Relaxed structures from a DFT study of a Si vacancy near the interface of SiO2 on Si(111)

They can include metastable forms and reference structures, such as a clean host or a free molecule. Learned potentials proposed many of the starting structures, and made any amorphous part.

A periodic cell (H6O85Si181, charge +2), relaxed in r2SCAN:
272
Lattice="11.5491 0 0 0 13.3358 0 -0.2515 0.7446 30.4363" pbc="T T T"
Si 11.364 0.019 0.343
Si 9.554 3.649 0.517
Si 9.83 10.549 0.507
Si 7.199 0.446 0.577
Si 1.968 10.261 0.649
Si 5.666 10.326 0.642
Si 1.88 3.393 0.699
Si 0.046 6.939 0.676
Si 3.742 6.886 0.706
O 10.164 12.19 0.697
Si 3.77 0.455 0.786
Si 5.65 3.666 0.79
Si 7.712 6.997 0.82
Si 11.361 2.296 1.314
Si 7.758 9.392 1.303
Si 1.837 12.514 1.325
Si 7.653 2.569 1.427
Si 0.019 9.207 1.411
Si 1.861 5.691 1.47
Si 9.645 5.84 1.463
Si 5.728 5.91 1.547
Si 3.828 9.118 1.488
Si 5.6 12.472 1.571
Si 3.799 2.562 1.753
Si 11.47 2.48 3.717
Si 7.649 9.188 3.704
Si 1.844 12.527 3.724
Si 7.611 2.505 3.807
Si 1.865 5.786 3.825
Si 9.599 5.819 3.813
Si 3.795 9.162 3.83
Si 11.493 9.155 3.771
Si 5.689 5.853 3.879
Si 5.67 12.532 3.906
Si 3.773 2.526 4.036
Si 9.534 12.509 4.13
Si 1.811 1.373 4.62
Si 9.55 1.438 4.599
Si 7.642 4.739 4.588
Si 11.489 4.682 4.601
Si 1.859 8.034 4.575
Si 5.737 8.088 4.599
Si 9.556 8.065 4.56
Si 3.731 11.391 4.606
Si 7.586 11.359 4.614
Si 11.509 11.376 4.57
Si 5.715 1.403 4.688
Si 3.78 4.757 4.711
Si 7.646 4.725 6.949
Si 1.864 8.035 6.934
Si 9.563 8.05 6.937
Si 1.836 1.372 6.985
Si 5.722 1.383 7.027
Si 9.555 1.381 6.987
Si -0.054 4.696 6.958
Si 3.79 4.735 7.037
Si 5.734 8.068 6.96
Si 3.761 11.39 6.972
Si 7.639 11.378 6.996
Si 11.478 11.387 6.966
Si 9.56 3.618 7.747
Si -0.06 6.932 7.727
Si 1.844 10.249 7.74
Si 3.773 0.272 7.777
Si 7.64 0.259 7.775
Si 11.467 0.261 7.777
Si 1.859 3.599 7.77
Si 5.731 3.618 7.764
Si 7.643 6.946 7.757
Si 3.797 6.965 7.758
Si 5.692 10.279 7.759
Si 9.565 10.262 7.755
Si 3.784 0.27 10.146
Si 7.641 0.251 10.13
Si 11.463 0.252 10.142
Si 1.865 3.599 10.12
Si 5.743 3.608 10.107
Si 9.565 3.606 10.099
Si -0.045 6.934 10.094
Si 3.799 6.945 10.108
Si 7.643 6.941 10.127
Si 1.837 10.249 10.1
Si 5.716 10.279 10.123
Si 9.57 10.27 10.129
Si -0.073 2.491 10.883
Si 3.812 2.521 10.886
Si 7.659 2.475 10.889
Si 1.881 5.824 10.901
Si 5.708 5.819 10.907
Si 9.582 5.836 10.879
Si -0.074 9.138 10.938
Si 3.778 9.164 10.876
Si 7.644 9.169 10.91
Si 1.848 12.463 10.885
Si 5.714 12.49 10.935
Si 9.541 12.48 10.959
Si -0.068 2.489 13.228
Si 3.828 2.544 13.234
Si 7.676 2.465 13.238
Si 9.603 5.834 13.229
Si 3.775 9.164 13.219
Si 1.841 12.443 13.233
Si 1.896 5.82 13.268
Si 5.703 5.801 13.269
Si -0.085 9.131 13.319
Si 7.653 9.172 13.275
Si 5.718 12.489 13.304
Si 9.516 12.487 13.338
Si 1.9 1.372 13.845
Si 7.683 4.701 13.934
Si 5.729 1.407 14.026
Si -0.032 4.705 14.027
Si 5.711 8.049 13.951
Si 3.781 11.364 14.041
Si 9.589 1.388 14.119
Si 1.884 8.039 14.058
Si 9.526 8.015 14.132
Si -0.105 11.368 14.076
Si 3.786 4.731 14.187
Si 7.603 11.355 14.194
Si 1.937 1.343 16.128
Si 7.71 4.661 16.245
Si 5.702 8.044 16.268
Si 5.723 1.415 16.368
Si 0.003 4.714 16.378
Si 1.894 8.043 16.414
Si 3.75 11.351 16.391
Si 11.38 11.357 16.435
Si 9.616 1.408 16.511
Si 9.492 7.945 16.527
Si 3.785 4.731 16.637
Si 7.56 11.329 16.619
Si 1.781 10.282 17.122
Si 0.083 13.617 17.075
Si 3.809 13.594 17.051
Si 1.834 3.442 17.172
Si 5.824 3.643 17.163
Si 9.638 3.683 17.239
Si 7.467 6.792 17.162
Si -0.021 6.931 17.178
Si 7.62 13.644 17.172
Si 3.868 7.05 17.321
Si 5.571 10.154 17.296
Si 9.503 10.155 17.326
H 3.747 13.651 18.531
O 1.563 2.97 18.745
O 6.937 6.473 18.713
O 0.555 13.778 18.654
O 7.424 0.531 18.791
O 6.174 3.876 18.766
O 1.659 10.331 18.751
O 9.754 3.92 18.872
O 4.148 7.436 18.922
O 5.259 9.842 18.904
O 9.559 9.925 18.969
Si 0.182 6.84 19.512
Si 1.194 1.62 19.573
Si 6.594 5.174 19.657
H 1.22 5.853 19.889
Si 4.551 8.719 19.874
O 10.26 6.299 20.031
O 0.609 8.304 20.119
O 7.963 11.65 20.055
Si 9.552 4.837 20.209
Si 1.626 9.577 20.177
Si 8.007 13.258 20.155
O 2.495 1.056 20.343
Si 8.906 10.379 20.382
O 9.517 13.766 20.366
O 7.959 4.907 20.473
O 3.155 9.195 20.537
O 0.087 1.928 20.699
O 5.345 5.379 20.674
O 5.551 8.466 21.144
O 8.006 9.24 21.086
O 1.125 10.654 21.263
Si 10.622 0.904 21.437
O 10.055 10.768 21.426
O 7.135 13.751 21.383
O 10.203 4.18 21.511
O 4.709 1.39 21.614
Si 3.111 1.45 21.778
Si -0.116 11.323 22.035
O -0.131 12.937 21.957
Si 6.718 9.15 22.066
O 2.681 2.963 22.179
Si 5.223 5.51 22.282
Si 6.01 0.876 22.401
O 9.996 1.794 22.642
O 1.426 6.865 22.577
O 6.279 10.619 22.596
O 6.675 6.076 22.703
O 3.976 6.448 22.745
Si 10.43 3.352 22.864
H 0.643 7.274 22.95
O 2.553 13.798 22.953
O 5.139 4.104 23.078
O 6.655 2.013 23.341
O 0.402 3.428 23.323
O 5.549 12.994 23.328
O 7.102 8.401 23.476
Si 1.973 3.412 23.57
Si 2.588 6.368 23.594
O -0.023 10.896 23.579
Si 6.013 11.566 23.872
Si 7.028 6.886 24.041
Si 6.014 3.252 24.13
O 9.628 4.027 24.071
O 2.449 4.843 24.078
Si 2.241 0.753 24.53
O 2.341 2.348 24.733
O 8.405 6.314 24.711
O 4.807 11.054 24.813
O 7.325 11.755 24.821
O 7.201 4.03 24.892
O 2.453 7.189 24.995
Si 0.71 10.592 24.969
O 2.281 10.937 24.951
O 0.741 13.687 24.966
Si 8.639 4.735 25.09
O 5.786 6.619 25.074
H 9.862 13.194 25.108
O 5.008 2.754 25.296
O 0.607 9.016 25.256
O 3.326 13.283 25.424
Si 3.543 11.686 25.596
Si 11.104 13.038 25.86
Si 1.512 7.949 26.059
O 0 11.492 26.109
Si 7.53 11.935 26.41
O 9.208 4.545 26.605
Si 5.688 6.208 26.64
O 8.947 11.263 26.81
Si 4.969 3.167 26.85
O 0.402 7.1 26.915
O 7.49 13.487 26.878
O 5.625 4.638 27.007
O 7.042 6.838 27.225
O 2.479 8.629 27.175
O 6.378 11.18 27.225
O 3.766 11.43 27.188
O 4.357 6.815 27.288
O 10.907 13.714 27.331
O 3.48 3.157 27.464
O 5.8 2.061 27.69
O 10.664 9.325 27.718
O 8.365 2.413 27.814
Si 7.205 1.335 27.919
Si 9.394 3.637 27.928
O 9.508 6.998 28.04
Si 10.944 7.743 28.012
Si 3.743 8.092 28.028
Si 9.338 10.22 27.973
Si 5.029 10.827 27.997
O 10.846 2.933 28.1
O 4.88 9.228 28.133
O 8.098 9.181 28.112
O 1.483 1.589 28.236
Si 8.008 7.571 28.246
Si -0.118 1.44 28.424
Si 2.663 2.579 28.713
O 9.129 4.458 29.311
O 9.52 11.081 29.332
O 7.198 0.782 29.475
O 0.034 7.599 29.488
O 3.31 7.651 29.515
O 5.134 11.425 29.496
O 3.635 1.642 29.637
O 2.027 3.828 29.554
H 1.712 10.953 29.592
H 5.286 4.375 29.742
O 7.356 7.291 29.685

A periodic cell (H6O85Si181, charge +1, net moment 1 μB), relaxed in r2SCAN:
272
Lattice="11.5491 0 0 0 13.3358 0 -0.2515 0.7446 30.4363" pbc="T T T"
Si 7.599 0.244 0.527
Si 9.563 3.64 0.519
Si 9.569 10.212 0.47
Si 0.069 6.917 0.629
Si 2.061 3.507 0.689
Si 5.737 3.676 0.732
Si 3.787 7.03 0.721
Si 1.873 10.341 0.672
Si 5.633 10.362 0.71
Si 3.879 0.447 0.796
Si 7.715 6.955 0.777
Si 9.717 12.573 0.833
Si 7.676 2.493 1.342
Si 7.632 9.241 1.419
Si 11.508 9.17 1.371
Si 0 2.727 1.453
Si 1.941 5.782 1.456
Si 9.679 5.838 1.458
Si 5.741 5.908 1.481
Si 2.086 12.498 1.542
Si 5.757 12.536 1.548
Si 3.777 9.233 1.565
Si 3.921 2.575 1.728
Si 9.733 12.575 3.446
Si 7.718 2.516 3.731
Si -0.018 9.193 3.744
Si 0.005 2.558 3.793
Si 1.937 5.832 3.816
Si 5.765 5.887 3.83
Si 9.648 5.853 3.809
Si 7.68 9.229 3.777
Si 3.826 9.209 3.889
Si 1.951 12.543 3.855
Si 5.791 12.546 3.874
Si 3.877 2.555 4.015
Si 9.638 1.381 4.492
Si -0.02 11.431 4.507
Si 7.806 11.476 4.475
Si 1.914 1.431 4.644
Si 7.703 4.744 4.554
Si 0.01 4.769 4.632
Si 1.89 8.072 4.584
Si 5.778 8.109 4.62
Si 9.607 8.097 4.566
Si 5.825 1.426 4.655
Si 3.861 4.793 4.684
Si 3.874 11.428 4.669
Si 9.631 1.393 6.885
Si 7.707 4.75 6.92
Si 1.907 8.074 6.94
Si 9.618 8.088 6.94
Si -0.019 11.423 6.89
Si 7.75 11.438 6.874
Si 1.909 1.413 6.999
Si 5.804 1.414 6.998
Si 0.005 4.75 6.979
Si 3.855 4.771 7.016
Si 5.78 8.095 6.971
Si 3.852 11.425 7.011
Si -0.024 0.286 7.743
Si 7.727 0.29 7.738
Si 5.794 3.647 7.745
Si 9.619 3.619 7.698
Si -0.011 6.978 7.749
Si 7.698 6.968 7.743
Si 1.894 10.301 7.712
Si 5.816 10.329 7.718
Si 9.631 10.311 7.733
Si 3.854 0.317 7.779
Si 1.923 3.642 7.768
Si 3.842 6.996 7.757
Si -0.031 0.279 10.111
Si 3.845 0.305 10.144
Si 7.706 0.279 10.095
Si 1.92 3.634 10.117
Si 5.796 3.636 10.091
Si 9.617 3.625 10.06
Si 0.003 6.969 10.108
Si 3.843 6.974 10.104
Si 7.694 6.964 10.114
Si 1.889 10.284 10.073
Si 5.792 10.313 10.089
Si 9.625 10.305 10.106
Si 3.838 9.205 10.843
Si -0.024 2.515 10.861
Si 7.712 2.499 10.866
Si 3.865 2.553 10.881
Si 5.755 5.846 10.895
Si 9.629 5.85 10.865
Si 1.928 5.854 10.904
Si -0.022 9.178 10.928
Si 7.706 9.195 10.895
Si 1.9 12.494 10.87
Si 5.779 12.521 10.913
Si 9.596 12.512 10.944
Si -0.024 2.51 13.211
Si 7.72 2.487 13.218
Si 3.873 2.568 13.229
Si 9.645 5.85 13.219
Si 3.825 9.191 13.194
Si 1.885 12.466 13.223
Si 1.938 5.843 13.268
Si 5.743 5.825 13.258
Si -0.039 9.158 13.309
Si 7.701 9.188 13.261
Si 5.766 12.512 13.285
Si 9.564 12.51 13.322
Si 1.94 1.394 13.832
Si 7.718 4.721 13.917
Si 5.75 8.074 13.935
Si 5.773 1.428 14.011
Si 0.009 4.722 14.021
Si 1.93 8.065 14.039
Si 3.826 11.388 14.025
Si 9.627 1.41 14.102
Si 9.573 8.034 14.118
Si -0.068 11.39 14.07
Si 3.826 4.751 14.183
Si 7.646 11.373 14.169
Si 1.97 1.354 16.118
Si 7.74 4.679 16.229
Si 5.737 8.059 16.256
Si 5.763 1.431 16.358
Si 0.041 4.722 16.376
Si 1.937 8.057 16.399
Si 3.787 11.366 16.381
Si 11.405 11.363 16.435
Si 9.648 1.421 16.497
Si 9.532 7.958 16.519
Si 3.819 4.742 16.637
Si 7.587 11.337 16.591
Si 3.841 13.61 17.037
Si 7.499 6.81 17.14
Si 1.811 10.293 17.098
Si 0.105 13.623 17.053
Si 1.865 3.444 17.172
Si 5.855 3.66 17.155
Si 9.659 3.697 17.215
Si 0.018 6.943 17.165
Si 7.652 13.644 17.151
Si 3.901 7.062 17.31
Si 5.599 10.163 17.286
Si 9.508 10.165 17.328
H 3.775 13.676 18.519
O 0.568 13.769 18.639
O 1.6 2.953 18.746
O 6.965 6.5 18.696
O 1.709 10.329 18.732
O 7.45 0.498 18.773
O 6.209 3.902 18.761
O 9.757 3.94 18.851
O 4.18 7.448 18.916
O 5.308 9.845 18.904
O 9.492 9.935 18.976
Si 0.227 6.846 19.499
Si 1.195 1.607 19.565
Si 6.624 5.206 19.643
H 1.271 5.865 19.877
Si 4.59 8.725 19.871
O 10.313 6.298 20.032
O 0.653 8.31 20.113
Si 9.573 4.85 20.19
Si 1.668 9.585 20.158
O 7.925 11.654 20.153
Si 7.969 13.265 20.176
O 2.461 1.021 20.382
Si 8.889 10.381 20.414
O 9.474 13.77 20.423
O 7.985 4.957 20.471
O 3.194 9.207 20.535
O 0.063 1.927 20.666
O 5.385 5.415 20.673
O 5.575 8.465 21.156
O 8.027 9.242 21.172
O 1.161 10.674 21.23
O 7.035 13.826 21.331
Si 10.626 0.905 21.439
O 10.089 10.764 21.401
O 10.198 4.151 21.481
O 4.615 1.434 21.72
Si 3.013 1.431 21.838
O -0.116 12.937 21.937
Si -0.086 11.323 22.005
Si 6.717 9.13 22.123
O 2.504 2.926 22.214
Si 5.228 5.49 22.278
Si 5.952 0.888 22.42
O 1.429 6.837 22.624
O 10.052 1.785 22.673
O 3.983 6.426 22.745
O 6.274 10.589 22.671
O 6.655 6.031 22.796
Si 10.355 3.374 22.871
O 5.114 4.061 23.022
H 0.668 7.277 23.008
O 2.454 13.771 23.009
O 5.514 12.965 23.301
O 6.621 1.989 23.392
O 0.277 3.618 23.439
O 7.051 8.36 23.539
O 0.017 10.879 23.542
Si 1.851 3.425 23.613
Si 2.61 6.334 23.613
Si 5.998 11.574 23.914
O 9.369 3.978 23.971
Si 5.909 3.217 24.145
O 2.479 4.806 24.098
Si 6.961 6.857 24.136
Si 2.151 0.731 24.587
O 2.141 2.33 24.761
O 8.322 6.265 24.822
Si 0.721 10.546 24.938
O 4.802 11.085 24.879
O 7.302 11.822 24.857
O 7.033 4 25.017
O 2.525 7.143 25.022
O 2.272 10.967 24.986
Si 8.516 4.661 25.122
O 0.707 13.596 25.124
O 4.779 2.69 25.178
O 5.735 6.606 25.198
O 0.671 8.957 25.168
H 9.841 13.216 25.307
O 3.307 13.32 25.448
Si 3.526 11.724 25.639
Si 1.553 7.925 26.042
Si 11.082 12.915 26.015
O -0.069 11.344 26.091
Si 7.536 12.063 26.438
O 9.222 4.403 26.566
Si 5.561 6.035 26.718
Si 4.631 2.978 26.76
O 8.906 11.296 26.842
O 7.589 13.642 26.826
O 0.438 7.075 26.884
O 5.183 4.488 26.971
O 2.501 8.651 27.142
O 3.738 11.491 27.234
O 6.368 11.409 27.32
O 3.132 2.824 27.372
O 6.992 6.346 27.408
O 4.354 6.807 27.431
O 5.504 1.844 27.51
O 7.993 8.928 27.489
O 10.574 9.239 27.619
O 10.976 13.398 27.565
Si 9.166 10.026 27.802
Si 6.987 1.378 27.888
O 7.859 2.719 27.94
O 9.51 6.877 27.936
Si 10.917 7.678 27.947
Si 9.21 3.576 27.959
Si 3.778 8.175 28.014
O 4.951 9.278 27.956
Si 5.027 10.889 28.009
O 10.457 2.566 28.119
Si 7.985 7.41 28.079
Si 11.132 1.208 28.681
O 1.158 1.538 28.809
Si 2.479 2.469 28.805
O 9.236 4.49 29.31
O 9.123 10.578 29.322
O 7.002 0.739 29.371
O -0.01 7.57 29.434
O 2.091 3.886 29.535
O 3.337 7.92 29.539
O 3.574 1.59 29.637
O 7.489 7.544 29.596
H 1.735 11.114 29.622
O 5.068 11.342 29.552
H 5.309 4.384 29.689
O 10.486 14.042 30.119

A periodic cell (H6O85Si181, charge -2), relaxed in r2SCAN:
272
Lattice="11.5491 0 0 0 13.3358 0 -0.2515 0.7446 30.4363" pbc="T T T"
Si 9.738 10.513 0.546
Si 7.796 0.258 0.589
Si 9.518 3.646 0.586
Si 0.054 6.951 0.718
Si 5.671 10.375 0.739
Si 3.816 0.339 0.835
Si 1.801 3.267 0.75
Si 5.641 3.645 0.81
Si 3.737 6.929 0.775
Si 1.954 10.35 0.75
Si 10.146 13.029 0.807
Si 7.697 7.013 0.853
Si 11.25 2.192 1.388
Si 7.609 2.508 1.381
Si 1.859 5.639 1.45
Si 0.004 9.218 1.423
Si 7.733 9.352 1.378
Si 1.799 12.582 1.441
Si 9.637 5.848 1.463
Si 5.719 5.888 1.532
Si 3.805 9.169 1.543
Si 5.822 12.578 1.51
Si 3.791 2.499 1.73
Si 9.688 12.572 3.505
Si 7.682 2.498 3.77
Si 11.473 2.491 3.753
Si 1.888 5.797 3.814
Si 9.622 5.847 3.818
Si -0.025 9.214 3.785
Si 7.677 9.242 3.76
Si 1.933 12.51 3.776
Si 5.727 5.865 3.874
Si 3.824 9.191 3.878
Si 5.778 12.527 3.855
Si 3.812 2.514 4.02
Si 7.783 11.474 4.514
Si 11.51 11.456 4.539
Si 9.587 1.349 4.566
Si 1.843 1.378 4.618
Si -0.035 4.695 4.601
Si 7.678 4.729 4.572
Si 1.878 8.05 4.572
Si 5.77 8.102 4.611
Si 9.594 8.094 4.56
Si 3.835 11.425 4.637
Si 5.775 1.403 4.654
Si 3.811 4.755 4.684
Si 9.591 1.385 6.931
Si 7.683 4.737 6.935
Si 1.895 8.056 6.932
Si 9.598 8.077 6.938
Si -0.028 11.405 6.908
Si 7.712 11.412 6.898
Si 1.871 1.384 6.979
Si 5.768 1.391 6.998
Si -0.026 4.721 6.956
Si 3.822 4.747 7.017
Si 5.767 8.085 6.968
Si 3.839 11.399 6.987
Si 5.765 3.626 7.743
Si 9.593 3.609 7.723
Si -0.028 6.953 7.731
Si 7.679 6.957 7.749
Si 1.884 10.283 7.716
Si 5.785 10.31 7.742
Si 9.611 10.298 7.739
Si -0.054 0.268 7.76
Si 3.817 0.29 7.767
Si 7.687 0.269 7.756
Si 1.889 3.612 7.759
Si 3.826 6.976 7.751
Si -0.053 0.264 10.122
Si 3.82 0.284 10.135
Si 7.676 0.263 10.108
Si 1.896 3.615 10.109
Si 5.774 3.619 10.091
Si 9.596 3.619 10.078
Si -0.016 6.953 10.096
Si 3.827 6.958 10.101
Si 7.675 6.954 10.12
Si 1.878 10.263 10.076
Si 5.77 10.292 10.106
Si 9.606 10.288 10.11
Si -0.045 2.501 10.871
Si 3.842 2.533 10.877
Si 7.69 2.486 10.874
Si 1.908 5.836 10.896
Si 5.737 5.83 10.897
Si 9.611 5.844 10.875
Si -0.04 9.159 10.928
Si 3.82 9.184 10.858
Si 7.688 9.182 10.911
Si 1.88 12.476 10.873
Si 5.752 12.503 10.922
Si 9.572 12.495 10.95
Si -0.039 2.499 13.218
Si 7.704 2.478 13.226
Si 3.857 2.555 13.226
Si 9.626 5.846 13.227
Si 3.809 9.172 13.204
Si 1.869 12.454 13.224
Si 1.92 5.83 13.261
Si 5.729 5.813 13.26
Si -0.055 9.145 13.312
Si 7.687 9.178 13.274
Si 5.747 12.5 13.29
Si 9.546 12.497 13.328
Si 1.926 1.381 13.841
Si 7.703 4.711 13.931
Si 5.737 8.059 13.947
Si 5.757 1.417 14.017
Si -0.01 4.714 14.021
Si 1.911 8.048 14.043
Si 3.808 11.372 14.025
Si 9.614 1.399 14.109
Si 9.556 8.025 14.135
Si -0.082 11.38 14.073
Si 3.809 4.74 14.177
Si 7.629 11.365 14.182
Si 1.963 1.352 16.126
Si 7.724 4.673 16.247
Si 5.726 8.05 16.267
Si 5.753 1.423 16.363
Si 0.019 4.717 16.373
Si 1.921 8.045 16.402
Si 3.774 11.353 16.377
Si 11.4 11.364 16.439
Si 9.643 1.414 16.506
Si 9.513 7.955 16.538
Si 3.805 4.739 16.63
Si 7.576 11.335 16.607
Si 3.834 13.596 17.038
Si 1.8 10.281 17.097
Si 0.104 13.624 17.073
Si 1.848 3.452 17.164
Si 5.835 3.651 17.164
Si 9.645 3.687 17.229
Si 7.48 6.801 17.169
Si 0.001 6.934 17.176
Si 7.645 13.646 17.166
Si 3.886 7.055 17.314
Si 5.585 10.158 17.29
Si 9.507 10.169 17.334
H 3.781 13.643 18.52
O 1.566 2.989 18.747
O 6.934 6.485 18.726
O 1.696 10.31 18.734
O 0.58 13.785 18.66
O 7.456 0.521 18.794
O 6.17 3.889 18.778
O 9.746 3.922 18.872
O 4.163 7.439 18.927
O 5.279 9.845 18.911
O 9.521 9.957 18.989
Si 0.197 6.834 19.506
Si 1.22 1.631 19.566
Si 6.587 5.187 19.665
H 1.231 5.852 19.91
Si 4.568 8.72 19.873
O 10.277 6.291 20.04
O 0.627 8.298 20.124
Si 9.547 4.837 20.204
Si 1.647 9.569 20.158
O 7.95 11.679 20.157
Si 8.022 13.29 20.178
O 2.542 1.091 20.326
Si 8.895 10.393 20.416
O 9.544 13.772 20.38
O 7.957 4.928 20.481
O 3.171 9.191 20.544
O 0.128 1.919 20.718
O 5.347 5.383 20.701
O 8.007 9.251 21.134
O 5.557 8.472 21.157
O 1.143 10.666 21.222
O 7.16 0.53 21.381
Si 10.655 0.899 21.448
O 10.074 10.754 21.439
O 10.175 4.154 21.503
O 4.73 1.47 21.64
Si 3.128 1.482 21.774
Si -0.089 11.305 22.029
O -0.112 12.919 21.958
Si 6.707 9.154 22.104
O 2.62 2.969 22.188
Si 5.208 5.501 22.311
Si 6.028 0.928 22.423
O 6.272 10.622 22.63
O 10.03 1.782 22.658
O 1.403 6.861 22.658
O 6.642 6.08 22.756
O 3.954 6.435 22.77
Si 10.38 3.361 22.881
O 2.599 13.789 22.918
O 5.12 4.094 23.098
H 0.669 7.335 23.057
O 5.569 13.004 23.289
O 6.653 2.038 23.405
O 0.342 3.529 23.355
O 7.061 8.398 23.515
Si 1.914 3.413 23.585
O 0.04 10.832 23.55
Si 2.583 6.351 23.651
Si 6.02 11.593 23.897
O 9.49 3.996 24.042
O 2.453 4.816 24.107
Si 6.983 6.887 24.104
Si 5.957 3.252 24.2
Si 2.204 0.713 24.483
O 2.231 2.308 24.713
O 8.372 6.314 24.733
O 4.805 11.099 24.827
O 7.323 11.785 24.842
O 0.701 13.579 24.789
H 9.842 13.023 24.886
O 7.114 4.059 24.985
Si 0.735 10.552 24.972
O 2.303 10.902 24.987
Si 8.582 4.733 25.133
O 2.47 7.151 25.058
O 5.76 6.625 25.155
O 0.636 8.974 25.241
O 4.889 2.713 25.281
O 3.277 13.282 25.415
Si 3.539 11.696 25.638
Si 11.046 12.983 25.713
Si 1.521 7.935 26.112
O -0.015 11.465 26.064
Si 7.539 12.028 26.438
O 9.223 4.583 26.603
Si 5.616 6.128 26.712
O 8.94 11.323 26.835
O 7.52 13.601 26.797
Si 4.773 3.054 26.869
O 5.351 4.566 26.993
O 0.402 7.1 26.952
O 10.808 13.795 27.065
O 2.487 8.652 27.194
O 3.772 11.48 27.221
O 7.03 6.571 27.333
O 6.371 11.321 27.273
O 4.346 6.84 27.363
O 3.276 2.932 27.454
O 5.665 1.967 27.646
O 10.616 9.311 27.668
O 8.146 2.599 27.776
O 8.035 9.085 27.764
Si 7.134 1.374 27.926
Si 9.253 10.165 27.926
O 10.722 2.888 28.034
Si 9.317 3.676 27.96
Si 10.922 7.75 28.043
O 4.92 9.27 28.03
Si 5.043 10.879 28.044
O 9.501 6.977 28.054
Si 3.762 8.153 28.07
Si 7.982 7.523 28.204
O 1.26 1.432 28.409
Si 11.194 1.361 28.352
Si 2.501 2.404 28.786
O 9.143 4.489 29.347
O 7.195 0.766 29.405
O 9.329 10.857 29.368
O 0.015 7.647 29.507
O 1.933 3.709 29.584
O 3.341 7.793 29.566
O 5.118 11.38 29.557
O 10.467 14.056 29.638
O 3.534 1.505 29.653
O 7.367 7.471 29.671
H 1.745 11.033 29.691
H 5.25 4.393 29.759
